- TaVO4 (space group I41md): r2SCAN+U modulus of rigidity 105 GPa, Young's modulus E 274 GPa
- NaCaAgHgAs2 (space group P21/m): PBEsol modulus of rigidity 24 GPa, Young's modulus E 63 GPa
- GaSnSb (space group P63mc): r2SCAN+rVV10 modulus of rigidity 30 GPa, Young's modulus E 74 GPa
- Sc2ZnAl3 (space group Fmmm): r²SCAN modulus of rigidity 73 GPa, Young's modulus E 173 GPa
- MnFeRu2 (space group Ama2): r²SCAN modulus of rigidity 104 GPa, Young's modulus E 264 GPa
- Fe4Al9 (space group P4/mmm): r²SCAN modulus of rigidity 65 GPa, Young's modulus E 162 GPa
- Nb3Ni2Si3 (space group Cmcm): r²SCAN modulus of rigidity 111 GPa, Young's modulus E 285 GPa
- CoTi2N2 (space group P4/nmm): r²SCAN modulus of rigidity 158 GPa, Young's modulus E 393 GPa
- Zn3Fe2SiS8 (space group P2_1): r²SCAN modulus of rigidity 24 GPa, Young's modulus E 61 GPa
- Mn3AlC (space group Pm-3m): r²SCAN modulus of rigidity 78 GPa, Young's modulus E 192 GPa
- Ba2NbMoO6 (space group Fm-3m): r²SCAN modulus of rigidity 100 GPa, Young's modulus E 252 GPa
- NbWO4 (space group P-1): r²SCAN modulus of rigidity 110 GPa, Young's modulus E 291 GPa